B4C (Cm) / DFT (r2SCAN) / electronic permittivity by r2SCAN 6.78
mercuric chromate (No. 63) / DFT (r2SCAN) / electronic permittivity by r2SCAN 4.66